Si3N4 (amorphous, 4.3 NH2 + 4.3 NH per nm²), N atom (in C6H18HfN3; bonded to 2 C and Hf, and to Si of the surface) of the adsorbed product of the step N-H* + Hf(NMe2)4 → N-Hf(NMe2)3* + HNMe2, surface coverage 0.86 nm⁻² / r²SCAN on r²SCAN+rVV10 geometries (remark: one small patch, and a learned potential made the glass; the surface is metastable, as it has a lower form; the product may have lower forms) / initial-state Bader charge of N (no core hole) -1.37 e / Bader charge on N in the core-hole state, including the charge of the hole -1.26 e / adsorbate Bader electron gain in the core-hole state (overstates charge transfer) 0.21
AlN(0001) with NH2 (θ = 3/4) and NH3 (θ = 1/4) coadsorbed on separate top-layer Al atoms, surface N atom (bonded to 3 H and Al; donating 2 H bonds to N, donating an H bond to O; 0.1 Å below the adsorbate-free surface's top heavy atom) beside reacted hexafluoroacetylacetone (enol) (split into C5HF6O2 (with no bond to the surface) and H (on N)), surface coverage 1.00 nm⁻² / r²SCAN on r²SCAN+rVV10 geometries (remark: the slab has an unscreened polarization field; other products may be lower) / initial-state Bader charge of N (no core hole) -1.55 e / Bader charge on N in the core-hole state, including the charge of the hole -1.45 e
(101) face of alpha-cristobalite (SiO2) bearing 4.9 fluorine atoms per square nanometer, N atom (bonded to H and 2 C, and to Si of the surface) of intact adsorbed HNMe2, surface coverage 0.61 nm⁻² / r²SCAN on r²SCAN+rVV10 geometries / initial-state Bader charge of N (no core hole) -1.24 e / Bader charge on N in the core-hole state, including the charge of the hole -1.23 e / adsorbate Bader electron gain in the core-hole state (overstates charge transfer) 0.12
hydroxylated m-HfO2(-111) slab with 2.3 singly coordinated and 2.3 bridge-bonded OH groups per nm² of surface, N atom (in C6H17HfN2O; bonded to 2 C and Hf, and to Hf of the surface) of the adsorbed product of the step O-Hf(NEtMe)3* + H2O → O-Hf(NEtMe)2(OH)* + HNEtMe (earlier: Hf(NEtMe)4 binds at O-H and loses NEtMe as HNEtMe), surface coverage 0.76 nm⁻² / r²SCAN on r²SCAN+rVV10 geometries (remark: the product may have lower forms) / initial-state Bader charge of N (no core hole) -1.30 e / Bader charge on N in the core-hole state, including the charge of the hole -1.21 e / adsorbate Bader electron gain in the core-hole state (overstates charge transfer) 0.22